First-principles data

1. OH-terminated amorphous SiO2 (4.1 OH/nm²), reaction O-H* + SiMe3(OMe) → O-SiMe3* + MeOH (first ligand exchange), surface supercell of 1.45 nm²: r2SCAN+rVV10 (remark: one patch of a glass that a learned potential made) Bader charge of the reacting H atom at the transition state 0.65 e, Bader charge of the reacting Si atom at the transition state 3.02 e
2. amorphous Si3N4 film surface with NH2 and NH site densities of 4.3 and 4.3 nm⁻², respectively, reaction N-H* + HfCl4 → N-HfCl3* + HCl at a full inhibitor layer of butyltrihydroxysilane (bound by Si(nBu)(OH)3 + NH2* → SiC4H11O3* + NH3; 3.4 per nm²), supercell area of 1.16 nm²: r2SCAN+rVV10 (remark: an unconfirmed saddle; one patch of a glass that a learned potential made; the slab has a lower form) Bader charge of the reacting H atom at the transition state 0.40 e, Bader charge of the reacting Hf atom at the transition state 2.62 e, Bader charge of the reacting Cl atom at the transition state -0.51 e